Calculated properties

G0W0@ωB97X-D3(BJ)//ωB97X-D3(BJ) predicts that gaseous SbCl3(NMe3) (name: trichloro(trimethylamine)antimony) (remark: not checked against measurements) has a binding energy of occupied level 8 (counted from the highest, with levels of like energy grouped) of 13.5 eV, a binding energy of occupied level 9 (counted from the highest, with levels of like energy grouped) of 13.7 eV, a binding energy of occupied level 10 (counted from the highest, with levels of like energy grouped) of 13.8 eV, a binding energy of occupied level 11 (counted from the highest, with levels of like energy grouped) of 14.1 eV, a binding energy of occupied level 12 (counted from the highest, with levels of like energy grouped) of 14.9 eV and a binding energy of occupied level 13 (counted from the highest, with levels of like energy grouped) of 16.8 eV.
G0W0@ωB97X-D3(BJ)//ωB97X-D3(BJ) predicts that gaseous SbMe2(OSiMe3) (name: dimethyl(trimethylsiloxo)antimony) (remark: not checked against measurements) has a binding energy of occupied level 8 (counted from the highest, with levels of like energy grouped) of 13.8 eV, a binding energy of occupied level 9 (counted from the highest, with levels of like energy grouped) of 14.2 eV, a binding energy of occupied level 10 (counted from the highest, with levels of like energy grouped) of 14.5 eV, a binding energy of occupied level 11 (counted from the highest, with levels of like energy grouped) of 15.4 eV, a binding energy of occupied level 12 (counted from the highest, with levels of like energy grouped) of 17.4 eV and a binding energy of occupied level 13 (counted from the highest, with levels of like energy grouped) of 22.0 eV.
G0W0@ωB97X-D3(BJ)//ωB97X-D3(BJ) gives gaseous BMe3(AsH3) (name: (arsine)trimethylboron) (remark: not checked against measurements) a binding energy of occupied level 8 (counted from the highest, with levels of like energy grouped) of 20.6 eV, a binding energy of occupied level 9 (counted from the highest, with levels of like energy grouped) of 21.9 eV and a binding energy of occupied level 10 (counted from the highest, with levels of like energy grouped) of 23.2 eV.
G0W0@ωB97X-D3(BJ)//ωB97X-D3(BJ) predicts that gaseous AlH(OMe)2 (name: hydridodimethoxoaluminium) (remark: not checked against measurements) has a binding energy of occupied level 8 (counted from the highest, with levels of like energy grouped) of 16.7 eV, a binding energy of occupied level 9 (counted from the highest, with levels of like energy grouped) of 22.3 eV and a binding energy of occupied level 10 (counted from the highest, with levels of like energy grouped) of 30.6 eV.
G0W0@ωB97X-D3(BJ)//ωB97X-D3(BJ) gives gaseous InCl2(OEt) (name: dichloro(ethoxo)indium) (remark: not checked against measurements) a binding energy of occupied level 8 (counted from the highest, with levels of like energy grouped) of 14.2 eV, a binding energy of occupied level 9 (counted from the highest, with levels of like energy grouped) of 15.1 eV, a binding energy of occupied level 10 (counted from the highest, with levels of like energy grouped) of 15.8 eV, a binding energy of occupied level 11 (counted from the highest, with levels of like energy grouped) of 16.7 eV, a binding energy of occupied level 12 (counted from the highest, with levels of like energy grouped) of 20.5 eV and a binding energy of occupied level 13 (counted from the highest, with levels of like energy grouped) of 24.1 eV.
G0W0@ωB97X-D3(BJ)//ωB97X-D3(BJ) gives gaseous MgCp(SiH3) (name: (cyclopentadienyl)(silyl)magnesium) (remark: not checked against measurements) a binding energy of occupied level 8 (counted from the highest, with levels of like energy grouped) of 17.7 eV, a binding energy of occupied level 9 (counted from the highest, with levels of like energy grouped) of 18.2 eV, a binding energy of occupied level 10 (counted from the highest, with levels of like energy grouped) of 22.7 eV and a binding energy of occupied level 11 (counted from the highest, with levels of like energy grouped) of 27.2 eV.
G0W0@ωB97X-D3(BJ)//ωB97X-D3(BJ) predicts that gaseous SiCl(NH2) (name: amidochlorosilicon) (remark: not checked against measurements) has a binding energy of occupied level 8 (counted from the highest, with levels of like energy grouped) of 24.8 eV and a binding energy of occupied level 9 (counted from the highest, with levels of like energy grouped) of 27.5 eV.